DFT results

Crystal  Symmetry  Case  Method  Remark  Result
rhombohedral ordered AgCl0.5Br0.5  R-3m  zinc substitutional on silver, -1.5% biaxial strain in the (0001) plane (cubic {111}), 25% Zn substitution  LDA  doubtful: it relaxed to a cell whose proportions differ from the given one's by over 8%  M_tot per cell 0.000 μ_B; largest on-site spin moment 0.000 μ_B
kyanite (Al2SiO5)  -  neutral vacant aluminum site (site 3 of 4), 32-atom supercell  GGA-PBEsol  -  M_tot per cell 3 μ_B; largest on-site spin moment 0.394 μ_B
monoclinic ordered Hf0.75Zr0.25Se2  C2/m  neutral vacant hafnium site (site 2 of 2), 24-atom supercell  HSEsol  doubtful  M_tot per cell 0.500 μ_B; largest on-site spin moment 0.089 μ_B
Al2NP  R3m  neutral N vacancy, 28-atom cell  r²SCAN0  doubtful: the moment doesn't fit the electron count, so bands are partly filled on this k-mesh  M_tot per cell 0.500 μ_B; largest on-site spin moment 0.033 μ_B
rhombohedral GaAl2B2N5  R3m  carbon substitutional on nitrogen (site 3 of 5), 20% C-doped  GGA-PBE  doubtful  M_tot per cell 0.210 μ_B; largest on-site spin moment 0.100 μ_B
trigonal ordered W0.5Mo0.5Se1.5Te0.5  P3m1  niobium substitutional on tungsten, site fraction 1/4  PBE+D3(BJ)  doubtful: the moment doesn't fit the electron count, so bands are partly filled on this k-mesh  M_tot per cell 0.513 μ_B; largest on-site spin moment 0.071 μ_B
CdHgZn2S4  P3m1  Mn substituting for Zn (site 2 of 2), 1 in 8  GGA-PBEsol  -  M_tot per cell 5 μ_B; largest on-site spin moment 3.973 μ_B
rhombohedral AgCrTe2  R3m  neutral vacant tellurium site (4-fold site), 28-atom supercell  GGA-PBE  -  M_tot per cell 23 μ_B; largest on-site spin moment 3.355 μ_B
trigonal ordered W0.75Mo0.25STe  P3m1  neutral vacant tungsten site (site 2 of 3), 36-atom supercell  LDA  doubtful  M_tot per cell 0.002 μ_B
rhombohedral InGaO3  R-3  cadmium substitutional on gallium, site fraction 1/8  GGA-PBE  -  M_tot per cell 0.999 μ_B; largest on-site spin moment 0.100 μ_B
SnSi5C6  P3m1  neutral Si vacancy (site 3 of 5), 48-atom cell  r²SCAN  doubtful  M_tot per cell 0.249 μ_B; largest on-site spin moment 0.314 μ_B
In2SeS  R3m  Cl substituting for S (site 2 of 2), 1 in 8  PBE+D3(BJ)  doubtful: the moment doesn't fit the electron count, so bands are partly filled on this k-mesh  M_tot per cell 0.558 μ_B; largest on-site spin moment 0.052 μ_B
hexagonal HCdOCl  P63mc  silver substitutional on cadmium, site fraction 1/8  r²SCAN  -  M_tot per cell 1 μ_B; largest on-site spin moment 0.415 μ_B
Y2Te2Se  -  As substituting for Te in a sheet, 1 in 14  HSE03  doubtful  M_tot per cell 1 μ_B
monoclinic ordered Ba0.5Sr0.5TiO3  Pm  vanadium substitutional on titanium (site 2 of 2), 12.5% V-doped  revPBE  -  M_tot per cell 1 μ_B; largest on-site spin moment 0.730 μ_B
trigonal InAl2As3  P3m1  tin substitutional on aluminum (site 1 of 2), -1% biaxial strain in the (0001) plane (cubic {111}), 1 in 8 substituted  GGA-PBE  doubtful  M_tot per cell 0.000 μ_B; largest on-site spin moment 0.000 μ_B